First-principles data

1. cubic RuAl (space group Pm$\bar{3}$m), randomly distributed Sb_Al substitutional defects, Al-site fraction 12%, overall site fraction 6.1/100: PBEsol crystallographic density D$_x$ 8.54 g/cm³, (V − V$_{perfect}$)/V$_{perfect}$ at equal number of lattice sites (uncertainty ≥ 0.5 pp) 2.9 %